GaIn4AsSb4 (Cm) was studied in MACE-MPA-0 (machine-learned potential), where its ΔH_f equals -0.1 eV per atom.
the Ta-Ag-Ni compound Ta₂Ag₉Ni (P4/mmm) was studied in r2SCAN+rVV10, where its density of states N(E) averaged over approximately E_F ± 0.4 eV equals 0.781 states/eV per atom, its spin polarisation of the electronic states near the Fermi level equals 14.52 % and its maximum spin magnetic moment on a single atom equals 1.395 Bohr magnetons.
Within PBEsol+D3(BJ), the magnesium aluminum selenide Mg₂Al₂Se₅ (P-3m1) (1 GPa) is found to have an electron effective mass m* of 0.18 m₀.
MgMn₃SSe₃ (P3m1) (fixed MgZn₃SSe₃ cell) was studied in DFT-PBEsol, where its calculated electronic band gap equals 0.0 eV.
Within GFN1-xTB (tight binding), NiSi2 (Fm-3m) is found to have a lowest optical phonon frequency at Γ (imaginary shown as negative) of 175.4 cm^-1.
Within AM05, A15 V₃Au is found to have a density of states N(E) averaged over approximately E_F ± 0.2 eV of 1.788 states/eV per atom.
Within SCAN, the Pt-Cu-Ga-Al compound PtCuGaAl (F-43m) is found to have a mean atomic volume of 14 Å^3/atom.
SnSi3O8 (C2) was studied in MACE-MPA-0 (machine-learned potential), where its lowest optical phonon frequency at Γ (imaginary shown as negative) equals 56.17 cm^-1.
Within PET-MAD-S 1.6 (machine-learned potential), InAl₄BAs₆ (Cm) is found to have a ΔH_f of -0.4 eV per atom.
X2-Sc₂SiO₅ (-0.75% biaxial strain parallel to (001)) was studied in DFT-r2SCAN, where its largest O–ligand distance in the first coordination shell equals 2.318 Å and its strain perpendicular to the (001) plane equals 0.846 %.
Within EAM (force field), Fe5PtPd4 (Cmmm) (remark: without LO-TO splitting) is found to have a highest optical phonon frequency at Γ of 245 cm^-1.
KAsTe₃ (Immm) was studied in MACE-MPA-0 (machine-learned potential) (remark: doubtful: it relaxed to a cell whose proportions differ from the given one's by over 8%), where its mean atomic volume equals 37 Å^3/atom.